DFT results

crystal	space group	case	functional	electron affinity [eV]
ordered Ba$_{0.2}$Sr$_{0.8}$O	No. 12	(010) surface, terminated by BaSr$_4$O$_5$ over BaSr$_4$O$_5$, from the bulk band edges	r2SCAN meta-GGA	0.29
Ca$_2$OP$_2$Sr$_2$	No. 139	(001) surface, terminated by Sr over P, from the bulk band edges	r2SCAN meta-GGA	1.53